Ba4CaAl5Sn (P-6m2)
functional: HSE
mean density of states in a window of roughly ±0.4 eV centred on E<sub>F</sub>: 0.288 states/eV per atom

Zr3Ag (Pm-3n)
functional: GGA-PBEsol
mean density of states in a window of roughly ±0.4 eV centred on E<sub>F</sub>: 1.139 states/eV per atom

ε-Co<sub>3</sub>N
functional: r²SCAN
mean density of states in a window of roughly ±0.4 eV centred on E<sub>F</sub>: 0.995 states/eV per atom
spin polarization near E<sub>F</sub>: -66.58 %
largest on-site spin moment: 1.308 Bohr magnetons

ordered Zr<sub>0.5</sub>Ti<sub>0.5</sub>Si<sub>0.75</sub>Ge<sub>0.25</sub>Te (Fmm2)
functional: GGA-PBEsol
mean density of states in a window of roughly ±0.4 eV centred on E<sub>F</sub>: 0.276 states/eV per atom
modulus of rigidity (Hill average): 59.44 GPa
polycrystalline Young's modulus (Hill): 143.1 GPa
highest Gamma-point phonon wavenumber of the calculated cell: 335.8 cm⁻¹
enthalpy of mixing ΔH<sub>mix</sub> from the P4mm end members ZrTiGe<sub>2</sub>Te<sub>2</sub> and ZrTiSi<sub>2</sub>Te<sub>2</sub>: 4.282 meV atom⁻¹
Poisson's ratio from the Hill-averaged bulk and shear moduli: 0.203

SrMg<sub>6</sub>Ag<sub>2</sub> (P4/mmm), Y incorporated on the Sr sublattice (Y<sub>Sr</sub>), 1 out of 4
functional: sX-LDA
mean density of states in a window of roughly ±0.4 eV centred on E<sub>F</sub>: 0.413 states/eV per atom

Mg14ZrAl (Amm2), Cd substituting for Mg (site 7 of 7), 7.14% Cd
functional: HSE
mean density of states in a window of roughly ±0.4 eV centred on E<sub>F</sub>: 0.388 states/eV per atom

ordered MoVSe<sub>3.5</sub>Te<sub>0.5</sub> (Cm), neutral H interstitial (H<sub>i</sub>), 24-atom simulation cell
functional: r2SCAN+rVV10
mean density of states in a window of roughly ±0.4 eV centred on E<sub>F</sub>: 0.144 states/eV per atom
spin polarization near E<sub>F</sub>: 4.80 %
total spin magnetic moment of the cell: 2.986 Bohr magnetons
largest on-site spin moment: 1.163 Bohr magnetons

Au4Ag (I4/m), Zn substituting for Ag, 25% Zn
functional: HSE
mean density of states in a window of roughly ±0.4 eV centred on E<sub>F</sub>: 0.244 states/eV per atom

ordered Mg<sub>1.5</sub>Zn<sub>0.5</sub>IrSi (P3m1), neutral Mg-on-Ir antisite defect (Mg<sub>Ir</sub>) (site 2 of 2), 32-atom simulation cell
functional: r²SCAN
mean density of states in a window of roughly ±0.4 eV centred on E<sub>F</sub>: 0.189 states/eV per atom

Fe<sub>3</sub>Al<sub>2</sub>Si (P-3m1), Zn incorporated on the Si sublattice (Zn<sub>Si</sub>), 1 out of 9
functional: GGA-PBEsol
mean density of states in a window of roughly ±0.4 eV centred on E<sub>F</sub>: 0.942 states/eV per atom
spin polarization near E<sub>F</sub>: -35.48 %
total spin magnetic moment of the cell: 10.55 Bohr magnetons
largest on-site spin moment: 0.634 Bohr magnetons

WAl4 (Cm), Zr substituting for W (11-fold site), 1 in 9
functional: r²SCAN
mean density of states in a window of roughly ±0.4 eV centred on E<sub>F</sub>: 0.285 states/eV per atom

La<sub>3</sub>PdIn<sub>11</sub> (P4/mmm), neutral La-site vacancy (V<sub>La</sub>) (12-fold site), 30-atom simulation cell
functional: BEEF-vdW
mean density of states in a window of roughly ±0.4 eV centred on E<sub>F</sub>: 0.530 states/eV per atom

Ba<sub>2</sub>PdAu<sub>3</sub>Ga<sub>4</sub> (P-4m2)
functional: r²SCAN
mean density of states in a window of roughly ±0.4 eV centred on E<sub>F</sub>: 0.488 states/eV per atom

TiNiGe (P31m)
functional: MS2
mean density of states in a window of roughly ±0.4 eV centred on E<sub>F</sub>: 0.638 states/eV per atom

SrNi4Cu8 (I4/mmm), Co substituting for Cu (9-fold site), 3.12% Co
functional: GGA-PBEsol
mean density of states in a window of roughly ±0.4 eV centred on E<sub>F</sub>: 0.671 states/eV per atom
spin polarization near E<sub>F</sub>: -10.31 %
largest on-site spin moment: 1.476 Bohr magnetons

Ti2CuSn (P4/mmm), neutral Sn-on-Ti antisite, 32-atom cell
functional: r²SCAN
mean density of states in a window of roughly ±0.4 eV centred on E<sub>F</sub>: 0.839 states/eV per atom

MgZrPd (P31m), Nb incorporated on the Zr sublattice (Nb<sub>Zr</sub>), 1 out of 9
functional: r2SCAN+SOC
mean density of states in a window of roughly ±0.4 eV centred on E<sub>F</sub>: 0.768 states/eV per atom

TaNb<sub>2</sub>MoGe<sub>8</sub> (Pm), Al incorporated on the Ge sublattice (Al<sub>Ge</sub>) (site 1 of 8), 1 out of 16
functional: GGA-PBEsol
mean density of states in a window of roughly ±0.4 eV centred on E<sub>F</sub>: 0.532 states/eV per atom

BaMnGa<sub>2</sub>Ge (P2/m)
functional: LDA
mean density of states in a window of roughly ±0.4 eV centred on E<sub>F</sub>: 0.397 states/eV per atom

Hf<sub>3</sub>Rh<sub>2</sub>In<sub>3</sub> (P-62m), Ir incorporated on the Rh sublattice (Ir<sub>Rh</sub>), 1 out of 6
functional: GAM
mean density of states in a window of roughly ±0.4 eV centred on E<sub>F</sub>: 0.569 states/eV per atom

ScHf<sub>2</sub>Zn<sub>9</sub> (C2/m)
functional: MS0
mean density of states in a window of roughly ±0.4 eV centred on E<sub>F</sub>: 0.599 states/eV per atom

PtAu<sub>7</sub> (Fm-3m), neutral Au-site vacancy (V<sub>Au</sub>) (next to 12 Au), 32-atom simulation cell
functional: r2SCAN+SOC
mean density of states in a window of roughly ±0.4 eV centred on E<sub>F</sub>: 0.319 states/eV per atom

NbAu<sub>3</sub> (P4/mmm), Ag incorporated on the Au sublattice (Ag<sub>Au</sub>) (next to 8 Au and 4 Nb), 1 out of 24
functional: r²SCAN
mean density of states in a window of roughly ±0.4 eV centred on E<sub>F</sub>: 0.516 states/eV per atom

Nb<sub>3</sub>W<sub>9</sub>S<sub>16</sub>Cl<sub>2</sub>Te<sub>6</sub> (Cm), well-separated dopants
functional: optB88-vdW
mean density of states in a window of roughly ±0.4 eV centred on E<sub>F</sub>: 0.236 states/eV per atom

CoNiCu<sub>2</sub> (P-6m2)
functional: rVV10
mean density of states in a window of roughly ±0.4 eV centred on E<sub>F</sub>: 1.026 states/eV per atom
spin polarization near E<sub>F</sub>: -34.31 %
largest on-site spin moment: 1.589 Bohr magnetons

CaAg<sub>6</sub>Al<sub>6</sub> (C2/m), neutral Ca-on-Ag antisite defect (Ca<sub>Ag</sub>) (site 1 of 3), 26-atom simulation cell
functional: r2SCAN+SOC
mean density of states in a window of roughly ±0.4 eV centred on E<sub>F</sub>: 0.251 states/eV per atom

MnHfAs<sub>2</sub> (P-3m1), P incorporated on the As sublattice (P<sub>As</sub>) (next to 6 Hf), doped with 25% phosphorus
functional: LDA
mean density of states in a window of roughly ±0.4 eV centred on E<sub>F</sub>: 0.543 states/eV per atom
spin polarization near E<sub>F</sub>: -7.76 %
total spin magnetic moment of the cell: 5.973 Bohr magnetons
largest on-site spin moment: 2.815 Bohr magnetons

WC-type ZrTe, I incorporated on the Te sublattice (I<sub>Te</sub>), 1 out of 18
functional: optB88-vdW
mean density of states in a window of roughly ±0.4 eV centred on E<sub>F</sub>: 0.354 states/eV per atom

Rh2Al3 (P-3m1)
functional: SOGGA11
mean density of states in a window of roughly ±0.4 eV centred on E<sub>F</sub>: 0.511 states/eV per atom

Rh<sub>3</sub>Cu (I4/mmm), Li incorporated on the Cu sublattice (Li<sub>Cu</sub>), 1 out of 8
functional: HSE
mean density of states in a window of roughly ±0.4 eV centred on E<sub>F</sub>: 0.732 states/eV per atom

TiMoGe4 (C2/m), neutral Mo vacancy, 36-atom cell
functional: GGA-PBEsol
mean density of states in a window of roughly ±0.4 eV centred on E<sub>F</sub>: 0.485 states/eV per atom

FeInGaO<sub>4</sub> (Imma), neutral Ga-site vacancy (V<sub>Ga</sub>), 28-atom simulation cell
functional: HSE
mean density of states in a window of roughly ±0.4 eV centred on E<sub>F</sub>: 0.030 states/eV per atom
spin polarization near E<sub>F</sub>: -98.21 %
total spin magnetic moment of the cell: 19 Bohr magnetons
largest on-site spin moment: 4.093 Bohr magnetons